{"formula": "Ca6SnS8", "sg": "Fm-3m", "xc": "TM", "formation energy per atom [eV atom⁻¹]": -1.9}
{"formula": "Ga4AlBN2As4", "sg": "#8", "xc": "r2SCAN+D3(BJ)-ATM", "formation energy per atom [eV atom⁻¹]": -0.2}
{"formula": "intermetallic RuCu2Al", "sg": "#47", "xc": "rev-vdW-DF2", "remark": "doubtful: it includes the strain energy of another functional's geometry", "formation energy per atom [eV atom⁻¹]": -0.2}
{"formula": "Zr2PdSi2 (zirconium palladium silicide)", "sg": "#71", "xc": "RPA@r2SCAN", "formation energy per atom [eV atom⁻¹]": -0.9}
{"formula": "InSbSe3", "sg": "Cmc21", "xc": "r2SCAN+D4", "formation energy per atom [eV atom⁻¹]": -0.5}
{"formula": "CsRb3TeSe", "sg": "#24", "xc": "DFT-LDA", "formation energy per atom [eV atom⁻¹]": -1.2}
{"formula": "intermetallic BaZnCu", "sg": "#187", "xc": "DFT-LDA", "formation energy per atom [eV atom⁻¹]": -0.1}
{"formula": "AgGaGeS4", "sg": "I-4", "xc": "DFT-LDA", "formation energy per atom [eV atom⁻¹]": -0.6}
{"formula": "In3GaN2As2", "sg": "Cmm2", "xc": "GGA-PBEsol", "formation energy per atom [eV atom⁻¹]": 0.1}
{"formula": "ScMg3AlO6 (scandium magnesium aluminum oxide)", "sg": "#160", "xc": "GAM", "remark": "doubtful: it includes the strain energy of another functional's geometry", "formation energy per atom [eV atom⁻¹]": -2.5}
{"formula": "RbGaO2 (rubidium gallium oxide)", "sg": "#122", "xc": "GGA-PBEsol", "formation energy per atom [eV atom⁻¹]": -1.9}
{"formula": "BaSeI", "sg": "#71", "xc": "r2SCAN+rVV10", "remark": "doubtful: it includes the strain energy of another functional's geometry", "formation energy per atom [eV atom⁻¹]": -2.0}
{"formula": "intermetallic InTlBi2", "sg": "#122", "xc": "PET-MAD-S 1.6 (machine-learned potential)", "formation energy per atom [eV atom⁻¹]": 0.0}
{"formula": "MgZnTh2N4 (magnesium zinc thorium nitride)", "sg": "#25", "xc": "SCAN", "remark": "doubtful: it includes the strain energy of another functional's geometry", "formation energy per atom [eV atom⁻¹]": -1.3}
{"formula": "Cd7S4Se3", "sg": "R3m", "xc": "AM05", "remark": "doubtful: it includes the strain energy of another functional's geometry", "formation energy per atom [eV atom⁻¹]": -0.6}
{"formula": "intermetallic Rh3MgIn2", "sg": "#164", "xc": "PET-OMAD-S (machine-learned potential)", "formation energy per atom [eV atom⁻¹]": -0.5}
{"formula": "Cs4Li4PoTe3", "sg": "I4mm", "xc": "GGA-PBEsol", "formation energy per atom [eV atom⁻¹]": -1.0}
{"formula": "Cs2Li2Cd2Te3Se", "sg": "#5", "xc": "DFT-LDA", "remark": "doubtful: it includes the strain energy of another functional's geometry", "formation energy per atom [eV atom⁻¹]": -0.9}
{"formula": "In2GaAlAs3P", "sg": "#8", "xc": "vdW-DF", "formation energy per atom [eV atom⁻¹]": -0.4}
{"formula": "Cd7ZnS8 (cadmium zinc sulfide)", "sg": "#156", "xc": "GGA-PBEsol", "formation energy per atom [eV atom⁻¹]": -0.7}
{"formula": "Ca4Mn4Sn3Ge (calcium manganese tin germanide)", "sg": "#107", "xc": "GGA-PBEsol", "remark": "not the ground state", "formation energy per atom [eV atom⁻¹]": -0.2}
{"formula": "VTa4HfC6 (vanadium tantalum hafnium carbide)", "sg": "#164", "xc": "DFT-LDA", "remark": "doubtful: it includes the strain energy of another functional's geometry", "formation energy per atom [eV atom⁻¹]": -0.7}
{"formula": "intermetallic TiRu2PtAl2", "sg": "#65", "xc": "HSE", "formation energy per atom [eV atom⁻¹]": -1.1}
{"formula": "Y6ZnAg", "sg": "I4/mmm", "xc": "r²SCAN", "formation energy per atom [eV atom⁻¹]": -0.2}